[DFT-r2SCAN] SbP2O7 in P2_1/c: mean Sb Bader volume = 12.0 Å3, mean P Bader volume = 2.9 Å3, mean O Bader volume = 16.7 Å3
[DFT-r2SCAN] InAg2TeSe4 in I-4m2: mean Ag Bader volume = 19.7 Å3, mean In Bader volume = 18.3 Å3, mean Te Bader volume = 24.1 Å3, mean Se Bader volume = 26.1 Å3